First-principles data

Formula & Symmetry & Functional & Remark & Nb$_{3}$Sb–Nb$_{3}$Bi mixing energy (Pm-3n endmembers as reference) [meV atom⁻¹] \\
\hline
BiNb$_{6}$Sb & Pm-3 & HSEsol & doubtful: it includes the strain energy of another functional's geometry & 3.345 \\